{"formula": "MoP (molybdenum phosphide)", "sg": "#187", "case": "osmium atom occupying a molybdenum lattice site", "xc": "PBEsol on r²SCAN geometries", "remark": "not checked against measurements", "solution energy of Os relative to bulk Os and bulk Mo [eV]": 1.58}